{"formula": "Ti5Si3 (titanium silicide)", "sg": "I4/mcm", "xc": "r2SCAN", "enthalpy of formation [eV per atom]": -0.8, "expt.": "Ti5Si3 (P63/mcm): formation enthalpy -580 kJ/mol (298 K)"}
{"formula": "Sr2Ge (strontium germanide)", "sg": "Fm-3m", "xc": "r2SCAN", "ρ [g/cc]": 3.68, "E_compound − E_competing phases [meV per atom]": 7, "cohesive energy [eV per atom]": 3.13}